Calculated properties

At the ωB97X-D3(BJ) level, gaseous Cr(CO)5(SMe2)⁻ (doublet, in loosely held pieces, anion of: pentacarbonyl(dimethyl sulfide)chromium) shows a net Hirshfeld charge on the Cr atom of 0.14 e and an unpaired spin population on chromium from Hirshfeld analysis of 0.31.